## Zr3Pd2Al (P4/mmm)
PET-MAD-S 1.6 (machine-learned potential) results
remark: doubtful: it relaxed to a cell whose proportions differ from the given one's by over 8%
E_form: -0.6 eV/atom

## Hf4ZrTi3O4 (Cm)
MACE-MPA-0 (machine-learned potential) results
E_form: -1.8 eV/atom

## Ba2CuSi3 (Fmmm, orthorhombic)
r²SCAN+rVV10 results
E_form: -0.5 eV/atom

## SrAg2GaSn (Imm2)
BLYP results
remark: doubtful: it includes the strain energy of another functional's geometry
E_form: -0.3 eV/atom

## Ga6Te4SeS (Cm)
r²SCAN+D3(BJ) results
E_form: -0.5 eV/atom

## InGa2Al2Sb5 (Cm, monoclinic)
PET-OMAD-S (machine-learned potential) results
E_form: -0.1 eV/atom

## ordered RuGe0.25Si0.75 (P4/mmm, tetragonal)
PET-OMat-S (machine-learned potential) results
E_form: -0.5 eV/atom

## Au3Sn2Bi (P21/m, monoclinic)
r2SCAN meta-GGA results
E_form: -0.1 eV/atom

## Y4HfC5 (I4/m, tetragonal)
GAM results
E_form: 0.4 eV/atom

## Ti4NO (I41md)
r2SCAN meta-GGA results
E_form: -1.7 eV/atom

## TiCrAlC (P-6m2, hexagonal)
r²SCAN+rVV10 results
E_form: -0.4 eV/atom

## Ni2AuIn2 (P4/mbm, tetragonal)
r²SCAN+rVV10 results
remark: doubtful: it includes the strain energy of another functional's geometry
E_form: -0.1 eV/atom

## Ru3Ni3GeSi2 (P-62m)
GGA-PBEsol results
E_form: -0.5 eV/atom

## Ru2Rh3Pt4 (C2/m, monoclinic)
r²SCAN+SOC results
remark: doubtful: it includes the strain energy of another functional's geometry
E_form: 0.0 eV/atom

## LaRhSi2 (Cmcm)
SOGGA results
remark: doubtful: it includes the strain energy of another functional's geometry
E_form: -1.0 eV/atom

## BaGa4Al3 (P4/mmm, tetragonal)
MS-PBEl results
E_form: -0.2 eV/atom

## Au5Sn (R32, rhombohedral)
optPBE-vdW results
remark: doubtful: it includes the strain energy of another functional's geometry
E_form: 0.0 eV/atom
measured: formation enthalpy -34.8 kJ/mol (ζ′, hcp)

## As2PS6 (P-31m, trigonal)
RPA@r²SCAN results
E_form: -0.1 eV/atom

## TaAt4 (C2/m, monoclinic)
PET-MAD-S 1.6+D3(BJ) (machine-learned potential) results
E_form: -0.5 eV/atom

## Sr4Pb4S4TeSe3 (R3m)
HSE06 hybrid DFT results
E_form: -1.4 eV/atom

## Ca2Mn3O8 (C2/m, monoclinic)
r²SCAN+rVV10 results
remark: not the ground state; doubtful: it includes the strain energy of another functional's geometry
E_form: -2.6 eV/atom

## Sr2Sb2O7 (Cmc21, orthorhombic)
r2SCAN meta-GGA results
E_form: -2.3 eV/atom

## ZrTi2Se6 (C2/m, monoclinic), two-dimensional crystal, 1L
HSE06+D3(BJ) results
remark: doubtful: it includes the strain energy of another functional's geometry
E_form: -1.2 eV/atom

## Cu2Au2In5Sn3 (Fmm2, orthorhombic)
BEEF-vdW results
remark: doubtful: it includes the strain energy of another functional's geometry
E_form: 0.0 eV/atom